Calculated properties

formula & space group & system & theory & remark & result \\
\hline
chalcopyrite AgInTe2 & - & Zn_{In} defect, 1 in 8 & SCAN+rVV10 & doubtful: it includes the strain energy of another functional's geometry & substitution energy E_sub 0.4 eV \\
ScRu6P4 & P-6m2, no. 187 & V_{P}⁰ defect (6-fold site), 33-atom cell, from the pure elements & DFT (PBEsol) & - & formation enthalpy 4.7 eV \\
RhIn2 & Fm-3m, no. 225 & - & DFT-LDA & - & formation energy from the elements -0.3 eV/atom \\
SrFeO2Cl (110) surface & C2/m, no. 12 & 10.8 Å film & r²SCAN+rVV10 & not the ground state & ionization potential 4.5 eV \\
Pd6Cu6InSn2 & C2/m, no. 12 & - & WC & doubtful: it includes the strain energy of another functional's geometry & excess enthalpy over a mechanical mixture of C2/m Pd2Cu2Sn and C2/m Pd2Cu2In 1.451 meV/atom \\
GaAl5 (11-20) surface & P-6m2, no. 187 & 5.7 Å film & optB88-vdW & - & N(E) within ~0.2 eV of E_F 0.385 states/eV per atom \\
Ti6RuFe & - & film, in (100) orientation,, about 11 Å thick ({110} on the underlying tetragonal axes) & HISS & - & N(E) within ~0.2 eV of E_F 0.682 states/eV per atom \\
HfTaNb (100) surface & I4mm, no. 107 & 8.4 Å film & rVV10 & - & N(E) within ~0.2 eV of E_F 1.321 states/eV per atom \\
CoPdSi & P4/nmm & neutral Si vacancy, 24-atom cell, from the pure elements & DFT-LDA & doubtful: it includes the strain energy of another functional's geometry & formation enthalpy 4.2 eV \\
Ca8AuBi5 & I-4, no. 82 & - & DFT (PBEsol) & - & Hill shear modulus 18.45 GPa; VRH-averaged elastic modulus E 47.48 GPa; C11 75.29 GPa; C12 17.55 GPa \\
Ag2HgSI2 & Cmc21 & (100) surface, 20.3 Å film & HSE06 hybrid DFT & - & ionization potential 6.6 eV \\
Sr2Zr3O8 (110) surface & C2/m, no. 12 & 5.6 Å film & r2SCAN meta-GGA & - & ionization potential 5.7 eV \\
Sr2ZrTiO6 & C2/m, no. 12 & - & r²SCAN+D3(BJ)-ATM & - & calculated maximum bandgap in the neighbourhood of the Fermi energy 3.093 eV; calculated ε(lowest unoccupied) − ε(highest occupied) 3.093 eV \\
Y2RhPd & Fm-3m & (110) surface, 4.8 Å film & r²SCAN+SOC & doubtful & workfunction 3.1 eV \\
MgAg8In2 (100) surface & C2/m, no. 12 & 13.9 Å film & MS-PBEl & doubtful: it includes the strain energy of another functional's geometry & specific surface energy 0.8 J/m2 \\
chalcopyrite-type CuPN2 & - & Mo_{P} defect, 10% Mo & DFT (PBEsol) & doubtful: differences from other cells or methods may come from unequal k-meshes, smearings or other settings & largest atomic spin magnetic moment 0.500 μB \\
SrIr2Ge2 & I4/mmm & (100) surface, 6.3 Å film & DFT (PBEsol) & doubtful & N(E) within ~0.2 eV of E_F 0.518 states/eV per atom \\
Al4P2AsSb & P3m1 & (11-20) surface, 10.0 Å film & HSE06 hybrid DFT & - & CBM depth below vacuum 3.7 eV \\
InAlB2P4 & Pmm2, no. 25 & V_{P}⁰ defect (site 1 of 3), 32-atom cell, from the pure elements & optB88-vdW & doubtful: it includes the strain energy of another functional's geometry & formation enthalpy 2.4 eV \\
In7PAs4Sb2 & P1 & neutral Sb vacancy (site 2 of 2), 28-atom cell & r2SCAN meta-GGA & - & average outward breathing displacement of the defect's nearest neighbours -0.297 Å; maximum host-atom displacement Δr_max 0.710 Å \\
MgHfCuZn & F-43m, no. 216 & Hf_{Cu}⁰ defect, 32-atom cell, from the pure elements & MACE-MPA-0 (machine-learned potential) & - & formation enthalpy 1.9 eV \\
NiSeO3 (100) surface & Pnma, no. 62 & 8.8 Å film & HSE06 hybrid DFT & not the ground state & ionization potential 7.7 eV \\
CaFeO2Cl & C2/m & - & HSEsol & not the ground state & calculated maximum bandgap in the neighbourhood of the Fermi energy 2.805 eV; calculated ε(lowest unoccupied) − ε(highest occupied) 2.805 eV; largest atomic spin magnetic moment 4.026 μB \\
Mn2Fe2CoPd2Ni & Fmmm, no. 69 & - & HSE06 hybrid DFT & - & net magnetic moment μ 2.2 μB per atom \\
LaIr2Al3 & P6/mmm & Sr substituting for La, 1 in 6 & HSE06 hybrid DFT & doubtful: it includes the strain energy of another functional's geometry & substitution energy E_sub 1.3 eV \\
TlSbO3 & R-3, no. 148 & - & HSE06 hybrid DFT & - & calculated maximum bandgap in the neighbourhood of the Fermi energy 3.534 eV; calculated ε(lowest unoccupied) − ε(highest occupied) 3.534 eV \\
KYTe2 (10-10) surface & R-3m, no. 166 & 10.2 Å film & r2SCAN meta-GGA & - & specific surface energy 0.9 J/m2 \\
La2Ir4Sn3Ge & P-4m2, no. 115 & - & vdW-DF-cx & - & N(E) within ~0.4 eV of E_F 0.572 states/eV per atom \\
Ba3MnN3 & P63/m & - & PBEsol+DMFT & - & largest local d moment surviving at long times in the paramagnet 1.351 μB; largest instantaneous d-shell moment m_inst 2.115 μB; quasiparticle mass renormalization 2.539 \\
TiCoAgAl & P4mm, no. 99 & V_{Ag}⁰ defect, 32-atom cell, from the pure elements & PET-OMat-S (machine-learned potential) & - & formation enthalpy 1.1 eV \\
Zr4CuAs & P4/mcc, no. 124 & Pd_{Cu} defect, 1 in 4 & DFT (PBEsol) & - & substitution energy E_sub -1.0 eV \\
Ta2Ni3Al (10-10) surface & P63/mmc, no. 194 & 12.6 Å film & r2SCAN meta-GGA & - & mean NN distance 2.482 Å; distance between the top and bottom atomic planes of the slab 11.27 Å; separation of the closest pair of atoms 2.310 Å \\